Computed values

compound, symmetry, case, theory, remark, result
RbLi2BiBr3Cl3, "P1, triclinic", -, DFT (PBEsol), -, average high-frequency dielectric constant 3.170; isotropically averaged refractive index n(λ → ∞) 1.780
Ti2W3, "R-3m, rhombohedral", +1% biaxial strain in the (0001) plane, r2SCAN meta-GGA, -, lattice parameter a 4.530 Å; cell length c 13.58 Å; crystallographic density D_x 13.37 g/cm^3; avg. NN distance r_NN 2.691 Å; shortest W–neighbor distance in the first coordination shell 2.626 Å; longest W–neighbour distance in the first coordination sphere 2.782 Å
Mo3Co2Ni, "P-6m2, hexagonal", on the lattice of Mo3Ru2Ni, OFR2, -, N(E) within ~0.2 eV of E_F 1.105 states/eV per atom; degree of spin polarisation around E_F -12.53 %; highest spin magnetic moment among all atomic sites 0.846 μB
SrCa3Cu, "Pm-3m, cubic", on the lattice of SrCa3Pt, LDA+SOC, doubtful, N(E) within ~0.2 eV of E_F 1.150 states/eV per atom